Calculated properties

## SiMe2(NMe2)2 adsorbed on bare NiAl(110), molecularly adsorbed at 1.08 per nm²
vdW-DF2 results
remark: the same calculation in r2SCAN+rVV10 missed its lab check
adsorption energy E_ads (negative = exothermic): -0.58 eV

## atomic F on the bare (001) surface of monoclinic HfO₂, surface concentration 0.95E14 cm-2
rev-vdW-DF2//r2SCAN+rVV10 results
remark: not checked against measurements; the surface is metastable, as it has a lower form; a bond of the surface opens
adsorption energy E_ads (negative = exothermic): -3.70 eV
ΔE_ads relative to ½ F₂(g): -2.52 eV

## MeOH adsorbed on Si(100)-(2×1), with one OH and one H on each dimer, and every OH on the same side of the row, molecularly adsorbed at 0.85 per nm²
r2SCAN+rVV10 results
remark: not checked against measurements
adsorption energy E_ads (negative = exothermic): -0.76 eV

## SiH₄ adsorbed on low-cristobalite SiO₂(101) with a surface OCH₃ density of 4.9 nm⁻², molecularly adsorbed at 0.61 per nm²
RPA@PBEsol//r2SCAN+rVV10 results
remark: not checked against measurements
adsorption energy E_ads (negative = exothermic): -0.12 eV

## SiI₄ on Ru(0001) with one hcp-hollow O per four surface Ru atoms in a (2×2) arrangement, molecularly adsorbed at 0.99 per nm²
rev-vdW-DF2 results
remark: not checked against measurements; at best metastable, as a reacted form is lower in r2SCAN+rVV10
adsorption energy E_ads (negative = exothermic): -2.97 eV

## Al(NMe2)3 adsorbed on β-Si3N4(0001) with 6.0 NH2 and 6.0 NH per nm², molecularly adsorbed at 0.67 per nm²
rev-vdW-DF2//r2SCAN+rVV10 results
remark: not checked against measurements; counts from the monomer, though the vapour can be largely dimers
adsorption energy E_ads (negative = exothermic): -1.16 eV

## SiH3(NMe2) adsorbed on TiN(111), with a full layer of NH in the places of the next N, molecularly adsorbed at 1.08 per nm²
RPA@PBEsol//r2SCAN+rVV10 results
remark: not checked against measurements; an idealized termination
adsorption energy E_ads (negative = exothermic): -0.38 eV

## clean Ti(0001) surface with adsorbed methanol, molecularly adsorbed at 0.84 per nm²
RPBE results
remark: the same calculation in r2SCAN+rVV10 missed its lab check; the slab's magnetism is unchecked; at best metastable, as a reacted form is lower in r2SCAN+rVV10
adsorption energy E_ads (negative = exothermic): -0.31 eV

## SiH2Cl2 adsorbed on Ge(100)-(2×1), with one Cl on each dimer atom, coverage 0.78 per nm², intact
HSE06-D3//r2SCAN+rVV10 results
remark: not checked against measurements
adsorption energy E_ads (negative = exothermic): -0.32 eV

## CH₃CH(CH₃)NH₂ adsorbed on the Rh(111) surface
rev-vdW-DF2 results
remark: this method missed its lab check
E_ads (negative if bound): -1.44 eV
E_f [CH₄(g)/NH₃(g)/H₂(g) reference]: 0.64 eV

## CH₂/hydroxylated anatase TiO₂(001), terminal OH density 4.7 nm⁻², molecularly adsorbed at 0.78 per nm²
rev-vdW-DF2//r2SCAN+rVV10 results
remark: not checked against measurements; the real surface's reconstruction is left out; at best metastable, as a reacted form is lower in r2SCAN+rVV10
adsorption energy E_ads (negative = exothermic): -2.60 eV

## MoO₂Cl₂ adsorbate on a bare m-ZrO₂(1̄11) slab, molecularly adsorbed at 0.75 per nm²
RPA@PBEsol//r2SCAN+rVV10 results
remark: not checked against measurements; at best metastable, as a reacted form is lower in r2SCAN+rVV10
adsorption energy E_ads (negative = exothermic): -2.73 eV